Simulation summary

PBEsol-1/2 gives chalcopyrite MgSnAs2 [I-42d, tetragonal] a difference between the minimum direct gap and the fundamental gap in PBEsol-1/2 of 0.00 eV.

PBEsol-1/2 predicts that Ga2Te3 [Cc] has a difference between the minimum direct gap and the fundamental gap in PBEsol-1/2 of 0.07 eV.